formula; space group; case; method; remark; result
gaseous Bi(NMe2)3; -; name: tris(dimethylamido)bismuth; binary-encounter-Bethe (BEB) theory on G0W0 levels//ωB97X-D3(BJ); not checked against measurements; "Maxwellian EII rate coefficient at kT_e = 2 eV 1.5e-15 m³/s; Maxwellian EII rate coefficient at kT_e = 3 eV 9.4e-15 m³/s; Maxwellian EII rate coefficient at kT_e = 5 eV 5.1e-14 m³/s; Maxwellian EII rate coefficient at kT_e = 10 eV 2.4e-13 m³/s"
P_Ru substitutional defect in amorphous Ru₇₀Ta₃₀; -; arithmetic mean over sites; RPBE on r2SCAN geometries; "not checked against measurements; a learned potential made the glass"; E_f of the substitutional defect relative to bulk P and bulk Ru -1.17 eV
surface reaction CH₃OH_ads → CH₃O_ads + H_ads on Mo(110) with 7.1 × 10¹⁴ cm⁻² of preadsorbed CO; -; simulation cell of 1.12 nm² in the surface plane; RPBE//rev-vdW-DF2; not checked against measurements; reaction energy relative to isolated adsorbed species, without coadsorbate interactions -0.84 eV
hydroxylated α-Al2O3(0001), with 15.3 bridging OH per nm²; -; "reaction O-H* + [Cu(iPr-amd)]2 → O-Cu2(iPr-amd)* + HiPr-amd (first ligand exchange; iPr-amd = N,N'-diisopropylacetamidinato), 1.37 nm² cell"; ωB97M-V//r2SCAN+rVV10; r2SCAN+rVV10 missed its lab check on barriers; "ΔE‡ (from the adsorbed state) 1.51 eV; transition state energy with respect to the isolated reactants -0.38 eV; reverse activation energy from the adsorbed products 0.40 eV; max(Ej − Ei) over all states i and later states j of the reaction path, including the desorbed state 1.85 eV"
otherwise clean 2×2 reconstruction of the InP(111)A face; -; reaction H* + H* → H2(g) (recombinative desorption) at two bonded surface atoms (In-H and P-H), 1.80 nm² slab cell; HSE06-D3(BJ)//r2SCAN+rVV10; not checked against measurements; "ΔE_rxn (separated products) 0.19 eV; surface reaction energy excluding product desorption 0.12 eV; ΔE_des of the gaseous product 0.07 eV"
MgO; Fm-3m; F on O's site next to N on O's site, charge +1, spin 1/2, about C2 symmetry, nucleus: O with 6 Mg at 2.09 to 2.12 Å, 2.97 Å from the atom with the most spin, mean of 2 alike; r2SCAN on HSE06 geometries; -; "CQ(¹⁷O) -0.46 MHz; Voronoi spin population of the atom 0.030 electrons"
α-cristobalite SiO₂(101) surface with 4.9 single silanols/nm²; -; etch step (*NH)SiF(CH3)2 + H2O(g) → *NH2 + SiF(CH3)2(OH)(g) (H2O breaking the last Si-N back bond), periodic slab with a lateral area of 1.63 nm²; transition-state theory on r2SCAN+rVV10; this method missed its lab check on barriers; "log10 reaction rate (s⁻¹ per free site, from gas, 1 Torr, 25 °C) -7.3; log10 reaction rate (s⁻¹ per free site, from gas, 1 Torr, 250 °C) -3.2; log10 reaction rate (s⁻¹ per free site, from gas, 1 Torr, 600 °C) -0.9; log10(k/s⁻¹) for barrier crossing from the adsorbed state at 25 °C -5.2; log10(k/s⁻¹) for barrier crossing from the adsorbed state at 250 °C 2.5; log10(k/s⁻¹) for barrier crossing from the adsorbed state at 600 °C 6.6"
non-crystalline Al₂O₃ layer over a non-crystalline InGaZn₄O₇ underlayer; -; "added F atom (bonded to 1 Al at 1.84 Å; 2.1 Å into the amorphous Al2O3 from the interface) at an O vacancy with added F (charge +1; 2.1 Å into the amorphous Al2O3 from the interface) in a stack"; PBEsol ΔSCF on HSE06 geometries; "atoms' shifts narrowly missed their lab check; one small model of the interface"; core-level F 1s binding energy (on a scale that puts the mean O 1s line of the amorphous Al2O3 at 531 eV, calibrated to one measured line of each element) 685.70 eV
alpha-GaN; -; (As_N–Beᵢ) defect complex, charge +2, Cs symmetry, local vibrational mode: the 5th highest of 7, in a phonon gap; r2SCAN; -; "mode kinetic energy fraction on N at 1.71 Å from the defect Be atom (higher value of 2 such neighbors) 0.33; mode kinetic energy fraction on N at 1.71 Å from the defect Be atom (lower value of 2 such neighbors) 0.31; fractional contribution of the defect's beryllium atom to the kinetic energy of the mode 0.16; squared amplitude of the normalized mass-weighted eigenvector on a Ga atom 2.31 Å from the defect Be 0.04; squared amplitude of the normalized mass-weighted eigenvector on a Ga atom 2.32 Å from the defect Be 0.04"
Si(110) covered with hydrogen except at the reacting site; -; "band of the bend of OH bonded to Si (mixed with the Si-O stretch of OH bonded to Si; motion of the slab's own bonds; one mode per cell) at the reacting site after the step H2O(g) → OH* + H* (at two bonded surface atoms (bare Si and bare Si)), lateral cell size 1.3 nm²"; PBEsol; "not checked against measurements; the product may have lower forms; rough, from few k-points"; integrated IR absorption intensity per cell, summed over both in-plane polarisations 53 km/mol
Cl replacing Si at the NiSi₂(111)/α-quartz SiO₂(0001) coincidence interface (Si-terminated NiSi₂, O-terminated SiO₂); -; 1 solute per 0.88 nm², 7:4 surface unit cell match, twist angle 19.1°, SiO₂ strain 2.4% and 2.4%; RPBE; "not checked against measurements; an idealized interface, with no sites tried inside the SiO2; the partner has distorted; the solute relaxes over 1 Å off that site"; ΔE_seg for the lowest-energy segregation site, bulk NiSi₂ substitutional reference (negative = attractive) -2.98 eV
surface reaction CH₃CH₂I_ads → CH₂CH₂I_ads + H_ads on Rh(111) with 9.9 × 10¹⁴ cm⁻² of preadsorbed F; -; simulation cell of 1.01 nm² in the surface plane; harmonic transition-state theory on optB88-vdW//rev-vdW-DF2; "the same calculation in rev-vdW-DF2 missed its lab check on clean surfaces' barriers; the barrier may be too high, as the path starts above the reactants' lowest state"; "lg(k_fwd/s⁻¹) at 200 °C 2.0; lg(k_fwd/s⁻¹) at 300 °C 3.6; lg(k_fwd/s⁻¹) at 400 °C 4.9; log10 of the reverse rate coefficient in s⁻¹ per surface site at 300 °C, for unit coverages of the reacting species 9.0"
pristine (110) facet of Cu; -; ordered monolayer of the phosphonic acid C8H19O3P (R-PO(OH)2 → RPO3H* + ½ H2, R = octyl); BEEF-vdW on rev-vdW-DF2 geometries; this kind of calculation missed its lab check; SAM packing density with the lowest energy per adsorbate (3.19 vs 3.72 vs 4.46) 3.72 molecules/nm²
bare anatase TiO2(101); -; "C atom (in C9H21O3Ti; bonded to 3 H and C; one of 6 alike) of the adsorbed product of the step Ti(OiPr)4 → Ti(OiPr)3* + OiPr*, coverage 0.86 per nm²"; PBEsol ΔSCF on r2SCAN+rVV10 geometries; "not checked against measurements; the product may have lower forms"; core-level C 1s binding-energy shift (relative to C bonded to 3 H and C in gaseous Ti(OiPr)4) 0.12 eV
gas-phase dissociation ScCl2(OSiMe3) → ScCl2 + OSiMe3; -; -; ωB97M-V//ωB97X-D3(BJ); "not checked against measurements; unsure, as CCSD(T) disagrees"; BDE(0 K) 5.75 eV
HCO(ads) → CH(ads) + O(ads) on Al/Cu-terminated θ-CuAl₂(101); -; -; harmonic transition-state theory on rev-vdW-DF2; this method missed its lab check on barriers; log10 of the reverse rate coefficient in s⁻¹ per surface site at 300 °C, for unit coverages of the reacting species -1.4